Simulation summary

Compound  Case  Functional  Remark  Strain energy relative to the stress-free cell [meV per formula unit]  Mean in-plane stress (positive if tensile) [GPa]
anatase-phase TiO2 in which silicon replaces 1 of the titanium atoms in 8 formula units  (101) film at +2% biaxial strain, space group Cm  r2SCAN+rVV10  not checked against measurements  25.5  6.0
(La, Al) co-substituted perovskite SrTiO3 (1 La on Sr sites and 1 Al on Ti sites per 4 formula units)  lowest arrangement found, (001) film at +3% biaxial strain, space group P1  r2SCAN+rVV10  not checked against measurements; for one orientation of the dopants  108.9  8.3
anatase-phase TiO2  (101) film at -1% biaxial strain, space group C2/m  DFT (PBEsol)  not checked against measurements  6.1  -2.8
perovskite-phase SrHfO3  (111) film at 0% biaxial strain, space group Pnma  DFT (PBEsol)  not checked against measurements  0.3  0.4